DFT results

Si-terminated IrSi(011) slab (axes b < a < c) carrying adsorbed SiCl₂F
functional: optB88-vdW//rev-vdW-DF2
remark: the same calculation in rev-vdW-DF2 missed its lab check; some starts fell apart, so it may be short-lived
energy of formation from HF(g), SiH₄(g), HCl(g) and H₂(g): -4.40 eV

hexagonal La₂Ni₂I (P6̄m2), relaxed using the r2SCAN functional
functional: r2SCAN + SOC + Boltzmann transport with a constant mean free path
remark: the same calculation in r2SCAN missed its lab check; without dispersion, so weakly bound layers or chains may lie too far apart; the mean Hall coefficient's sign depends on the scattering that is assumed; so anisotropic that a polycrystal's value can lie far from the mean
ordinary R_H (B ∥ a, B → 0, 295 K): -4.01 ×10⁻¹⁰ m³/C
ordinary part of the weak-field Hall coefficient at 295 K for H//c (R_H < 0 if electron-like): 4.68 ×10⁻¹⁰ m³/C
295 K ordinary Hall coeff. (low field, avg. over directions, − for electrons, + for holes): -1.11 ×10⁻¹⁰ m³/C

the reaction Ir(Cp)* → Ir* + (Cp)* on Al/Ir-terminated IrAl(110)
functional: harmonic transition-state theory on r2SCAN+rVV10//rev-vdW-DF2
remark: the same calculation in rev-vdW-DF2 missed its lab check on barriers; DFT didn't follow the whole path
log10 k_fwd (s⁻¹) at 200 °C: -5.1
log10 k_fwd (s⁻¹) at 300 °C: -2.1
log10 k_fwd (s⁻¹) at 400 °C: 0.0
log10 of the reverse rate constant in s⁻¹ at 300 °C, per site at unit coverages: 8.8

alpha-SnO (P4/nmm), Arᵢ
functional: DFT-HSE06
shortest Ar–Sn separation, defect charge 0: 2.72 Å

near-interfacial V_O in an amorphous HfO₂/InGaZn₄O₇ bilayer, both layers amorphous, 1.8 angstroms inside the InGaZn₄O₇ (amorphous) from interface 1
functional: DFT-HSE06
remark: one site in one model; one charge is only metastable; the glass itself may hold the carrier; a lower structure may be missing; this method missed its lab check
thermodynamic charge-state transition energy (+2/0) measured from the valence band top of amorphous InGaZn₄O₇: 3.05 eV

SiH3(NMe2) adsorbed on Si(111), with one H on each top Si atom, coverage 0.87 per nm², intact
functional: rev-vdW-DF2//r2SCAN+rVV10
remark: not checked against measurements
adsorbate binding energy E_b (more negative = stronger binding): -0.32 eV

cassiterite (SnO₂), Ga_{Sn}, charge -1, atom: O with 1 Ga at 2.01 Å and 2 Sn at 2.03 to 2.05 Å, 2.0 Å from the defect
functional: PBEsol ΔSCF on r2SCAN geometries
remark: such values missed their lab check
O 1s core-level binding energy shift from the defect-free crystal: -0.70 eV

zinc-blende SiGe, Rh_{Si}, atomically ordered alloy, global-minimum geometry for each charge state q
functional: DFT-HSE06
remark: the same atoms are lower as another defect; the spin is unsure; not checked against measurements
(0/-1) charge transition level above the VBM at -1.5% hydrostatic volume change: 0.767 eV
(0/-1) charge transition level above the VBM at +1.5% hydrostatic volume change: 0.787 eV
defect level (0/-1) above E_v with -2% biaxial strain in the (001) plane, in the energetically preferred orientation: 0.572 eV
defect level (0/-1) above E_v with +2% biaxial strain in the (001) plane, in the energetically preferred orientation: 0.539 eV
ε(0/-1) − E_VBM for the lowest-energy orientation under [110] uniaxial stress at -1% strain: 0.678 eV
ε(0/-1) − E_VBM for the lowest-energy orientation under [110] uniaxial stress at +1% strain: 0.677 eV